* orthorhombic IrPtGeSi (space group No. 31), (100) facet, d_slab = 10.8 Å: PBEsol specific surface energy 1.9 J/m^2
* beta-LiAsSe2, (010) facet, d_slab = 8.1 Å: PET-OMat-S (machine-learned potential) specific surface energy 0.2 J/m^2
* Sc3In2N5 (space group C2/m), (100) surface, 4.7 Å film: LDA (remark: doubtful: it includes the strain energy of another functional's geometry) specific surface energy 3.3 J/m^2
* Ga (space group Cmce), (100) surface, 4.5 Å film: PBEsol specific surface energy 0.7 J/m^2; vs measured: Ga (Cmce): mean surface energy 0.77 J/m² (293 K)
* orthorhombic SrHfO3 (space group No. 62), (001) facet, d_slab = 11.5 Å: PBE (remark: doubtful: it includes the strain energy of another functional's geometry) specific surface energy 1.2 J/m^2
* orthorhombic PtNiGe (space group No. 59), (100) facet, d_slab = 4.2 Å: PET-OMat-S (machine-learned potential) specific surface energy 1.2 J/m^2
* trigonal ZrTi2N3 (space group No. 164), (10-10) facet, d_slab = 10.6 Å: PBEsol specific surface energy 2.9 J/m^2
* hexagonal Mo3CrN4 (space group No. 187), (11-20) facet, d_slab = 7.0 Å: LDA (remark: doubtful: it includes the strain energy of another functional's geometry) specific surface energy 2.9 J/m^2
* Ga2Al3As3Sb2 (space group Cm), (010) surface, 4.2 Å film: PET-OMAD-S (machine-learned potential) specific surface energy 0.5 J/m^2
* rhombohedral ordered Mg0.5Cd0.5S (space group No. 160), (11-20) facet, d_slab = 4.1 Å: PET-OMat-S (machine-learned potential) specific surface energy 0.4 J/m^2
* hcp Hf, (0001) facet, d_slab = 7.6 Å: PBE specific surface energy 1.8 J/m^2
* zinc-blende AlP (space group No. 216), (110) facet, d_slab = 7.8 Å: PBE+D3(BJ) specific surface energy 1.1 J/m^2
* rhombohedral YZnPO (space group No. 166), (11-20) facet, d_slab = 5.8 Å: PBEsol specific surface energy 1.1 J/m^2
* orthorhombic PtGe, (100) facet, d_slab = 11.5 Å: PBE (remark: doubtful: it includes the strain energy of another functional's geometry) specific surface energy 1.3 J/m^2
* trigonal CoNi2 (space group No. 164), (0001) facet, d_slab = 6.0 Å: EAM (force field) specific surface energy 2.8 J/m^2
* monoclinic TaVO5 (space group No. 11), (010) facet, d_slab = 9.3 Å: PET-OMat-S (machine-learned potential) specific surface energy 0.7 J/m^2
* chalcopyrite CdGeAs2 (space group No. 122), (110) facet, d_slab = 6.3 Å: PBEsol+D3(BJ) (remark: doubtful: it includes the strain energy of another functional's geometry) specific surface energy 0.9 J/m^2
* orthorhombic FeNi3B2 (space group No. 42), (110) facet, d_slab = 3.6 Å: PBEsol (remark: not the ground state) specific surface energy 2.7 J/m^2
* monoclinic InGaAl2N4 (space group No. 8), (010) facet, d_slab = 8.1 Å: PBE+D3(BJ) (remark: doubtful: it includes the strain energy of another functional's geometry) specific surface energy 2.0 J/m^2
* PdSbSe (space group P213), (001) surface, 9.5 Å film: PET-OMat-S (machine-learned potential) specific surface energy 0.4 J/m^2
* orthorhombic BaAg2SnS4 (space group No. 23), (001) facet, d_slab = 12.5 Å: SevenNet-l3i5 (machine-learned potential) specific surface energy 0.2 J/m^2
* tetragonal ThRu2Ge2 (space group No. 139), (100) facet, d_slab = 6.4 Å: PBEsol specific surface energy 2.1 J/m^2
* hexagonal TiPdGe (space group No. 189), (10-10) facet, d_slab = 3.8 Å: PBE specific surface energy 1.6 J/m^2
* K (space group Im-3m), (111) surface, 13.6 Å film: MACE-MPA-0 (machine-learned potential) specific surface energy 0.1 J/m^2; vs measured: K (Im-3m): mean surface energy 0.12 J/m²